Ti₃AgAl₄ [P2/m], neutral Ti vacancy defect (next to 8 Al and 4 Ti), 32-atom cell; PBEsol; density of states within about 0.4 eV of the Fermi level 0.727 states/eV per atom